Computed values

## monoclinic B1 Na1 O8 S2 (P2/c, no. 13)
r2SCAN results
gravimetric heat capacity at constant volume (298 K): 0.787 J g⁻¹ K⁻¹

## Ba3ScRhO6 (R-3c)
r2SCAN results
static dielectric constant κ: 15